First-principles data

r2SCAN run on tetragonal Dy₂MgCu₂ (P4/mbm, tetragonal) finished: atomic volume = 21.1 A^3/atom
PBEsol run on rhombohedral Sr₉O₇ (R3̄m, rhombohedral) finished: atomic volume = 20.2 A^3/atom
r²SCAN+rVV10 run on Te4Se (P3121) finished: bulk elastic modulus = 23 GPa
PBE0 run on CsErO2 (I-42d) finished: calculated density = 5.92 g/cm3, decomposition energy ΔEd (compound minus competing phases) = 26 meV/atom